{"compound": "bare Ru(0001)", "system": "(cyclopentadienyl)tris(dimethylamido)hafnium adsorbed on a full inhibitor layer of HCOOH (bound by HCOOH → CHO2* + ½ H2; 7.6 per nm²), 1.57 nm² cell, gas at 10 Pa", "method": "transition-state theory on optB88-vdW//r2SCAN+rVV10", "remark": "not checked against measurements; with estimated vibrations", "log₁₀ of the equilibrium fractional surface coverage of the undissociated molecule at 250 °C, reactions excluded": -4.3}
{"compound": "clean (110) surface of tungsten", "system": "pentakis(dimethylamido)tantalum adsorbed, 1.13 nm² cell, gas at 10 Pa", "method": "transition-state theory on r2SCAN+rVV10", "remark": "the adsorbed molecule has a nearly broken bond", "log₁₀ of the equilibrium fractional surface coverage of the undissociated molecule at 250 °C, reactions excluded": 0.0}
{"compound": "a-Al₂O₃ with a surface OH coverage of 7.2 per nm²", "system": "HfCl4 adsorbed on a full inhibitor layer of acetic acid (bound by AcOH + OH* → C2H3O2* + H2O; 5.4 per nm²), less one molecule per cell,, 1.11 nm² cell, gas at 10 Pa", "method": "transition-state theory on ωB97M-V//r2SCAN+rVV10", "remark": "not checked against measurements; one patch of a glass that a learned potential made; the reference layer relaxed to a lower form; the slab has a lower form; with estimated vibrations", "log₁₀ of the equilibrium fractional surface coverage of the undissociated molecule at 250 °C, reactions excluded": 0.0}
{"compound": "a-SiO₂ with a surface OH coverage of 4.1 per nm²", "system": "MoCl5 adsorbed on a full inhibitor layer of trimethoxy(phenyl)silane (bound by SiPh(OMe)3 + H* → SiC8H11O2* + CH4O; 2.1 per nm²), 1.45 nm² cell, gas at 10 Pa", "method": "transition-state theory on rev-vdW-DF2//r2SCAN+rVV10", "remark": "not checked against measurements; one patch of a glass that a learned potential made; the slab has a lower form; with estimated vibrations", "log₁₀ of the equilibrium fractional surface coverage of the undissociated molecule at 400 °C, reactions excluded": -9.2}